Simulation summary

| Compound | Space group | System | Functional | Remark | Calculated smallest direct gap [eV] | observed |
|---|---|---|---|---|---|---|
| PbTi2SnO6 | P4/mmm | - | RPBE | - | 1.329 | - |
| SrMn2As2 | P-3m1 | (0001) in-plane biaxial strain of +0.8% | BLYP | doubtful: the gap is so narrow that the bands may be crossed or inverted | 0.764 | - |
| TiSiO4 | Pmma | +2.25% biaxial strain in the (001) plane | HSE06 | - | 4.866 | - |
| MgZnF4 | Cmmm | +1.5% shear strain between [010] and [001] | HSE06@PBE | - | 7.374 | - |
| Ge2N2O | Cmc21 | -1.2% biaxial strain in the (100) plane | PBE+rVV10L | - | 2.867 | - |
| Hf3S4Se2 | Cm | +1% biaxial strain in the (010) plane | HSE06@PBE | - | 1.743 | - |
| In3Ga3PAs5 | Pmm2 | +0.75% uniaxial strain along [001] | PBEsol0 | - | 1.481 | - |
| Ba2ZnSeO6 | Fm-3m | - | HSE06 | - | 0.773 | - |
| GeHfO4 | P2_1 | - | PBE0 | - | 6.601 | - |
| Cs2SnICl5 | I4mm | - | HSE06@PBE | - | 2.649 | - |
| MgPbO2 | P4mm | - | PBE0@PBE | - | 3.919 | - |
| SnSSe | P3m1 | using the ZrSSe cell parameters | HSE06@PBE | - | 2.137 | - |
| AlB3As4 | P-6m2 | - | HSE06 | - | 0.942 | - |
| ordered ZnS0.5Te0.5 | P-4m2 | (001) in-plane biaxial strain of -3% | HSE06@PBE | - | 1.643 | - |
| LiCuBr2 | P-4m2 | (001) in-plane biaxial strain of -1.5% | PBE+D3(BJ) | - | 1.881 | - |
| CdHgZn3S5 | R3m | - | LDA | - | 0.596 | - |
| Cd3S2Se | P3m1 | (10-10) in-plane biaxial strain of -3% | optB88-vdW | - | 0.661 | - |
| LiInW2O8 | P2 | - | PBEsol | - | 3.111 | - |
| GeSi2 | Imm2 | +1.6% biaxial strain in (001), no Poisson relaxation | r2SCAN | - | 1.285 | - |
| Ba3P4 | Fdd2 | using the Sr3P4 cell parameters | PBEsol | doubtful: the gap is so narrow that the bands may be crossed or inverted | 0.296 | - |
| C | Fd-3m | ε_[110] = -0.5%, uniaxial | LDA | - | 5.470 | unstrained C (diamond, Fd-3m): smallest direct gap 7.3 eV (Γ25'v to Γ15c) |
| ordered Hf0.75Zr0.25O2 | P-4m2 | (100) in-plane biaxial strain of -0.8% | PBEsol | - | 4.248 | - |
| strontianite (SrCO3) | - | - | PBE | - | 4.463 | - |
| GaTaO4 | I4_1/amd | using the AlTaO4 cell parameters | PBEsol | - | 3.896 | - |